Simulation summary

Formula	Space group	Method	Result
MnP3O9	P212121	r2SCAN+U shifted to the HSE06 gap	refractive index in the long-wavelength limit 1.68; optical dielectric constant 2.83; refractive index at 589 nm 1.71; double refraction at long wavelengths 0.086; Δn(589 nm) 0.100; Abbe number (ν_d) 38
Cs₂F₇Pb₂Tl	C2/m, No. 12	r2SCAN shifted to the HSE06 gap	refractive index in the long-wavelength limit 1.71; optical dielectric constant 2.92; refractive index at 589 nm 1.74; double refraction at long wavelengths 0.020; Δn(589 nm) 0.023; Abbe number (ν_d) 28
CaAgPdF6	C2/c	r2SCAN shifted to the HSE06 gap	refractive index in the long-wavelength limit 1.94; optical dielectric constant 3.76; refractive index at 589 nm 2.47; double refraction at long wavelengths 0.154; Δn(589 nm) 0.300; direct absorption edge (α = 1 μm⁻¹) 1.83 eV
K4Mo5O15(SeO3)2·2H2O	C2	r2SCAN shifted to the HSE06 gap	refractive index in the long-wavelength limit 1.91; optical dielectric constant 3.65; refractive index at 589 nm 1.96; double refraction at long wavelengths 0.070; Δn(589 nm) 0.073; Abbe number (ν_d) 24
Ag₂Cr₂S₆Sn	C2/m, No. 12	r2SCAN shifted to the HSE06 gap	refractive index in the long-wavelength limit 2.63; optical dielectric constant 6.94; refractive index at 589 nm 2.91; double refraction at long wavelengths 0.082; Δn(589 nm) 0.191; direct absorption edge (α = 1 μm⁻¹) 2.71 eV
Br₆Rb₂Se	Fm-3m, No. 225	r2SCAN+rVV10 shifted to the HSE06 gap	refractive index in the long-wavelength limit 2.34; optical dielectric constant 5.45; refractive index at 589 nm 2.66; direct absorption edge (α = 1 μm⁻¹) 2.68 eV; theoretical energy difference ΔE (absorption onset minus band gap) 0.34 eV; direct absorption edge (α = 10 μm⁻¹) 2.72 eV
CsF₆LiNb	P312, No. 149	r2SCAN shifted to the HSE06 gap	refractive index in the long-wavelength limit 1.45; optical dielectric constant 2.11; refractive index at 589 nm 1.46; double refraction at long wavelengths 0.002; Δn(589 nm) 0.002; direct absorption edge (α = 1 μm⁻¹) 7.93 eV
Cl₆MnRb₂Sn	Fm-3m, No. 225	r2SCAN+U+rVV10 shifted to the HSE06 gap	refractive index in the long-wavelength limit 1.88; optical dielectric constant 3.53; refractive index at 589 nm 1.95; Abbe number (ν_d) 16; direct absorption edge (α = 1 μm⁻¹) 3.60 eV; theoretical energy difference ΔE (absorption onset minus band gap) 0.26 eV
NH4InCl4	I41/a	r2SCAN+rVV10 shifted to the HSE06 gap	refractive index in the long-wavelength limit 1.68; optical dielectric constant 2.82; refractive index at 589 nm 1.71; double refraction at long wavelengths 0.001; Δn(589 nm) 0.000; Abbe number (ν_d) 38
Rb₃SSe₂	P-62m, No. 189	r2SCAN+rVV10 shifted to the HSE06 gap	refractive index in the long-wavelength limit 1.85; optical dielectric constant 3.44; refractive index at 589 nm 1.93; double refraction at long wavelengths 0.293; Δn(589 nm) 0.337; direct absorption edge (α = 1 μm⁻¹) 3.88 eV
BaZnCm₂O₅	I4/mcm, No. 140	r2SCAN shifted to the HSE06 gap	refractive index in the long-wavelength limit 2.11; optical dielectric constant 4.46; refractive index at 589 nm 2.16; double refraction at long wavelengths 0.024; Δn(589 nm) 0.027; Abbe number (ν_d) 34
CCaI₂N₂Yb	Cm, No. 8	r2SCAN+rVV10 shifted to the HSE06 gap	refractive index in the long-wavelength limit 1.93; optical dielectric constant 3.73; refractive index at 589 nm 2.00; double refraction at long wavelengths 0.223; Δn(589 nm) 0.248; Abbe number (ν_d) 15
Cl₈Cs₃NaZn₂	P-3m1, No. 164	r2SCAN+rVV10 shifted to the HSE06 gap	refractive index in the long-wavelength limit 1.64; optical dielectric constant 2.71; refractive index at 589 nm 1.66; double refraction at long wavelengths 0.024; Δn(589 nm) 0.026; Abbe number (ν_d) 48
AgF₆PdRh	P4₂nm, No. 102	r2SCAN shifted to the HSE06 gap	refractive index in the long-wavelength limit 2.06; optical dielectric constant 4.25; refractive index at 589 nm 3.01; double refraction at long wavelengths 0.015; Δn(589 nm) 0.238; direct absorption edge (α = 1 μm⁻¹) 2.00 eV
ordered Cd₀.₅Zn₀.₅Se	R3m, No. 160	r2SCAN+rVV10 shifted to the HSE06 gap	refractive index in the long-wavelength limit 2.49; optical dielectric constant 6.21; refractive index at 589 nm 2.73; double refraction at long wavelengths 0.030; Δn(589 nm) 0.108; direct absorption edge (α = 1 μm⁻¹) 1.78 eV
Cl₁₆Hg₃Tl₁₀	I4/m, No. 87	r2SCAN+rVV10 shifted to the HSE06 gap	refractive index in the long-wavelength limit 2.13; optical dielectric constant 4.56; refractive index at 589 nm 2.23; double refraction at long wavelengths 0.012; Δn(589 nm) 0.015; Abbe number (ν_d) 15
BrGdHN	P6₃mc, No. 186	r2SCAN+rVV10 shifted to the HSE06 gap	refractive index in the long-wavelength limit 2.02; optical dielectric constant 4.09; refractive index at 589 nm 2.07; double refraction at long wavelengths 0.110; Δn(589 nm) 0.122; Abbe number (ν_d) 34
NaLaOsH6	F-43m	r2SCAN shifted to the HSE06 gap	refractive index in the long-wavelength limit 2.20; optical dielectric constant 4.86; refractive index at 589 nm 2.28; Abbe number (ν_d) 21; direct absorption edge (α = 1 μm⁻¹) 4.00 eV; theoretical energy difference ΔE (absorption onset minus band gap) 0.27 eV
AlBr₃NS	P2₁/c, No. 14	r2SCAN+rVV10 shifted to the HSE06 gap	refractive index in the long-wavelength limit 1.96; optical dielectric constant 3.83; refractive index at 589 nm 2.07; double refraction at long wavelengths 0.243; Δn(589 nm) 0.344; direct absorption edge (α = 1 μm⁻¹) 2.76 eV
O₉YZr₄	P1, No. 1	r2SCAN shifted to the HSE06 gap	refractive index in the long-wavelength limit 2.51; optical dielectric constant 6.31; refractive index at 589 nm 2.02; double refraction at long wavelengths 0.551; Δn(589 nm) 0.273; direct absorption edge (α = 1 μm⁻¹) 1.08 eV
C₁₁H₁₅N₃O₆	P-1, No. 2	r2SCAN+rVV10 shifted to the HSE06 gap	refractive index in the long-wavelength limit 1.75; optical dielectric constant 3.07; refractive index at 589 nm 1.81; double refraction at long wavelengths 0.370; Δn(589 nm) 0.439; direct absorption edge (α = 1 μm⁻¹) 2.69 eV
Sr(OH)₂·H₂O	Pmc2₁, No. 26	r2SCAN+rVV10 shifted to the HSE06 gap	refractive index in the long-wavelength limit 1.59; optical dielectric constant 2.53; refractive index at 589 nm 1.60; double refraction at long wavelengths 0.026; Δn(589 nm) 0.028; Abbe number (ν_d) 71
Ba₄PbSe₅	I4, No. 79	r2SCAN+rVV10 shifted to the HSE06 gap	refractive index in the long-wavelength limit 2.38; optical dielectric constant 5.67; refractive index at 589 nm 2.56; double refraction at long wavelengths 0.015; Δn(589 nm) 0.053; Abbe number (ν_d) 9.3
BGaHO₉P₂Rb	P2₁/c, No. 14	r2SCAN shifted to the HSE06 gap	refractive index in the long-wavelength limit 1.58; optical dielectric constant 2.48; refractive index at 589 nm 1.59; double refraction at long wavelengths 0.012; Δn(589 nm) 0.012; Abbe number (ν_d) 86
half-Heusler BiPdY	-	r2SCAN shifted to the HSE06 gap	refractive index in the long-wavelength limit 4.57; optical dielectric constant 20.9; refractive index at 589 nm 4.44; direct absorption edge (α = 1 μm⁻¹) 0.40 eV; theoretical energy difference ΔE (absorption onset minus band gap) 0.10 eV; direct absorption edge (α = 10 μm⁻¹) 1.19 eV
GaIn₅S₆	P2₁/m, No. 11	r2SCAN shifted to the HSE06 gap	refractive index in the long-wavelength limit 2.75; optical dielectric constant 7.55; refractive index at 589 nm 3.11; double refraction at long wavelengths 0.123; Δn(589 nm) 0.317; direct absorption edge (α = 1 μm⁻¹) 1.72 eV
Ga₂GeRaS₆	P1, No. 1	r2SCAN shifted to the HSE06 gap	refractive index in the long-wavelength limit 2.30; optical dielectric constant 5.29; refractive index at 589 nm 2.40; double refraction at long wavelengths 0.043; Δn(589 nm) 0.053; Abbe number (ν_d) 18
KNa₂Sb	Fm-3m, No. 225	r2SCAN+rVV10 shifted to the HSE06 gap	refractive index in the long-wavelength limit 2.69; optical dielectric constant 7.23; refractive index at 589 nm 3.25; direct absorption edge (α = 1 μm⁻¹) 1.54 eV; theoretical energy difference ΔE (absorption onset minus band gap) 0.04 eV; direct absorption edge (α = 10 μm⁻¹) 2.61 eV
RbGeNbS5	P-1	r2SCAN+rVV10 shifted to the HSE06 gap	refractive index in the long-wavelength limit 2.70; optical dielectric constant 7.32; refractive index at 589 nm 2.85; double refraction at long wavelengths 0.729; Δn(589 nm) 0.584; direct absorption edge (α = 1 μm⁻¹) 1.54 eV
C₁₆H₁₂FeN₈	C2/c, No. 15	r2SCAN+rVV10 shifted to the HSE06 gap	refractive index in the long-wavelength limit 1.82; optical dielectric constant 3.32; refractive index at 589 nm 1.88; double refraction at long wavelengths 0.146; Δn(589 nm) 0.173; Abbe number (ν_d) 17
CdF₈Pb₃	Pm-3m, No. 221	r2SCAN shifted to the HSE06 gap	refractive index in the long-wavelength limit 1.77; optical dielectric constant 3.14; refractive index at 589 nm 1.80; Abbe number (ν_d) 37; direct absorption edge (α = 1 μm⁻¹) 5.66 eV; theoretical energy difference ΔE (absorption onset minus band gap) 0.02 eV
PuS2I2	C2/m	r2SCAN+rVV10 shifted to the HSE06 gap	refractive index in the long-wavelength limit 2.51; optical dielectric constant 6.30; refractive index at 589 nm 2.31; double refraction at long wavelengths 0.287; Δn(589 nm) 0.657; direct absorption edge (α = 1 μm⁻¹) 1.42 eV